crystal  space group  case  theory  remark  highest zone-center phonon [cm-1]
AuCuF6  R-3  -  PET-MAD-S 1.6 (machine-learned potential)  without LO-TO splitting  543
MgYNi2P2  P-3m1  -  PBEsol  without LO-TO splitting  378
Ca6S5Se  C2/m  -  PBEsol  without LO-TO splitting  274
YScPd2  Fm-3m  on the lattice of YScCu2  HSE06  without LO-TO splitting  214
Mg2Zn2S3Te  Amm2  -  PBEsol  without LO-TO splitting  382
Ag2GeS3  Cc  (010) in-plane biaxial strain of -0.5%  HSE06  without LO-TO splitting  427
SrCaAu2Ga2  P-3m1  +1.5% uniaxial strain along [1-100], other dimensions held  HSE06  without LO-TO splitting  203
CaAu2  Imma  -  PBEsol  without LO-TO splitting  204